First-principles data

CsZnGaSe3 (Amm2) | r2SCAN meta-GGA | density: 4.88 g/cm³ | energy above competing phases: 38 meV/atom | cohesive energy: 3.13 eV/atom
Au$_3$Pd$_2$Ca (P6/mmm) | r2SCAN meta-GGA | density: 11.94 g/cm³ | energy above competing phases: 6 meV/atom | cohesive energy: 3.92 eV/atom | states at Fermi level: 0.26 per eV per atom
Zr3Cu4Ge2 (P-62m) | r2SCAN meta-GGA | density: 7.85 g/cm³ | energy above competing phases: -20 meV/atom | cohesive energy: 5.02 eV/atom | states at Fermi level: 0.36 per eV per atom
magnesium fluoride (C2/m) | r2SCAN+rVV10 | density: 2.72 g/cm³ | energy above competing phases: 47 meV/atom | cohesive energy: 5.02 eV/atom | states at Fermi level: 0.00 per eV per atom [observed: MgF2 (P42/mnm): cohesive energy = 5.08 eV per atom; MgF2 (sellaite, P42/mnm): density = 3.148 g/cm³]
Lu$_2$CI$_2$ (R$\bar{3}$m) | r2SCAN+D4 | density: 7.99 g/cm³ | energy above competing phases: -52 meV/atom
YAgTe$_2$ (P$\bar{4}$2$_1$m) | GGA-PBE | density: 6.26 g/cm³ | energy above competing phases: -7 meV/atom | cohesive energy: 3.82 eV/atom [observed: density = 6.45 g/cm³ (tetragonal, AgGdTe2 type, X-ray)]
CsTaP2 (I-42d, #122) | r2SCAN meta-GGA | density: 4.44 g/cm³ | energy above competing phases: 313 meV/atom | cohesive energy: 4.34 eV/atom
MoO2Br2 (Fmm2) | optB86b-vdW | density: 4.24 g/cm³
Zn2PCl (P3m1) | r2SCAN+rVV10 | density: 3.73 g/cm³ | energy above competing phases: 120 meV/atom | cohesive energy: 2.63 eV/atom | states at Fermi level: 0.04 per eV per atom
silver(I) selenide (Cmcm) | r2SCAN+rVV10 | density: 8.02 g/cm³ | cohesive energy: 3.11 eV/atom [observed: Ag2Se (P212121): cohesive energy = 2.91 eV per atom (heats of formation); Ag2Se (orthorhombic, P212121): density = 8.2 g/cm³]
TiCa$_2$GeN$_4$ (I$\bar{4}$) | r2SCAN meta-GGA | density: 3.84 g/cm³ | energy above competing phases: 73 meV/atom | cohesive energy: 5.13 eV/atom
Rh$_4$SiP (P4/mmm) | r2SCAN meta-GGA | density: 9.21 g/cm³ | energy above competing phases: -15 meV/atom | cohesive energy: 5.78 eV/atom | states at Fermi level: 0.43 per eV per atom
Sr2Au6Cd5O2 (I4/mmm), no spin | r2SCAN+rVV10 | density: 11.80 g/cm³ | cohesive energy: 3.48 eV/atom | states at Fermi level: 0.227 per eV per atom
CdPb$_2$O$_2$I$_2$ (C2/m) | rev-vdW-DF2 | density: 7.48 g/cm³
KNbO$_4$H$_2$ (Ama2) | r2SCAN meta-GGA | density: 3.75 g/cm³ | cohesive energy: 5.02 eV/atom
aluminum orthovanadate (Cc) | r2SCAN meta-GGA | density: 1.92 g/cm³ | energy above competing phases: 39 meV/atom | cohesive energy: 6.09 eV/atom
SnCdCs$_2$F$_6$ (Fm$\bar{3}$m) | r2SCAN+rVV10 | density: 5.29 g/cm³ | energy above competing phases: 68 meV/atom | cohesive energy: 3.87 eV/atom
AuPdSc$_2$ (Fm$\bar{3}$m) | r2SCAN meta-GGA | density: 8.76 g/cm³ | energy above competing phases: 9 meV/atom | cohesive energy: 4.77 eV/atom | states at Fermi level: 0.68 per eV per atom
LiCa2IO6 (R-3) | r2SCAN meta-GGA | density: 4.43 g/cm³ | energy above competing phases: 22 meV/atom | cohesive energy: 4.40 eV/atom
WCd$_2$S$_4$Cl$_2$ (C222) | r2SCAN+rVV10 | density: 4.15 g/cm³ | energy above competing phases: 201 meV/atom | cohesive energy: 3.64 eV/atom
Ca$_2$BaCl$_6$ (P$\bar{3}$1m) | r2SCAN+rVV10 | density: 2.56 g/cm³ | energy above competing phases: 47 meV/atom | cohesive energy: 4.45 eV/atom
SrAu5 (F-43m) | r2SCAN meta-GGA | density: 14.48 g/cm³ | energy above competing phases: 29 meV/atom | cohesive energy: 3.61 eV/atom | states at Fermi level: 0.25 per eV per atom
LiMgAu2 (Fm-3m) | r2SCAN meta-GGA | density: 10.85 g/cm³ | energy above competing phases: -6 meV/atom | cohesive energy: 3.11 eV/atom | states at Fermi level: 0.26 per eV per atom
Os$_2$CaP$_2$ (I4/mmm) | r2SCAN meta-GGA | density: 9.88 g/cm³ | cohesive energy: 5.73 eV/atom | states at Fermi level: 0.256 per eV per atom
Rh$_4$Sc$_5$Lu (P4/mmm) | GGA-PBEsol | density: 7.47 g/cm³ | states at Fermi level: 0.79 per eV per atom
Th$_3$Si$_4$H$_2$ (P$\bar{6}$2m) | r2SCAN meta-GGA | density: 7.59 g/cm³ | energy above competing phases: -13 meV/atom | cohesive energy: 5.26 eV/atom | states at Fermi level: 0.04 per eV per atom
LiPb2NdS4 (Cmmm) | r2SCAN+rVV10 | density: 5.85 g/cm³ | energy above competing phases: 39 meV/atom
BiRuTh (F$\bar{4}$3m) | r2SCAN meta-GGA | density: 11.54 g/cm³ | energy above competing phases: 92 meV/atom | cohesive energy: 5.31 eV/atom | states at Fermi level: 1.40 per eV per atom
MgIBr (P3m1) | r2SCAN+rVV10 | density: 4.21 g/cm³ | energy above competing phases: 25 meV/atom | cohesive energy: 3.03 eV/atom
InGeS (R$\bar{3}$m) | r2SCAN+rVV10 | density: 4.81 g/cm³ | energy above competing phases: 23 meV/atom | cohesive energy: 3.72 eV/atom
HgNaBS$_3$ (P$\bar{6}$c2) | r2SCAN+rVV10 | density: 4.14 g/cm³ | energy above competing phases: 21 meV/atom | cohesive energy: 3.56 eV/atom
TiNiBa$_2$O$_5$ (P4/mmm) | r2SCAN+rVV10 | density: 6.37 g/cm³ | energy above competing phases: 46 meV/atom | cohesive energy: 6.00 eV/atom